## calcite CaCO3 (R-3c), at 16 GPa
HSE results
volume change: -14.25 %

## MoCl$_6$ (P$\bar{3}$1m, no. 162), under 0.5 GPa
HSE06+D3 results
volume change: -5.826 %

## Ba2CdWO6 (I4/m), at 6 GPa
HSE results
volume change: -4.072 %

## CuGaI4 (I-4), at 1 GPa
HSE results
volume change: -11.16 %